Computed values

PBEsol predicts that an ordered InP<sub>0.5</sub>Sb<sub>0.5</sub>(11-20) slab (space group No. 160) (4.4-Å-thick slab) has an ionization potential of 5.09 eV.
PBEsol predicts that a (0001)-oriented surface of geikielite (TiMgO<sub>3</sub>) (space group No. 148) (18.5-Å-thick slab) has an ionization potential of 5.94 eV.
PBEsol gives the (100) surface of NbPO5 (space group P4/nmm) (12.9 Å film) an ionization potential of 7.83 eV.
HSE06 gives the (001) surface of alpha-cristobalite SiO2 (space group P41212) (5.2 Å film) an ionization potential of 8.99 eV. When SiO2 (amorphous) is measured, the ionisation energy is 9.4 eV.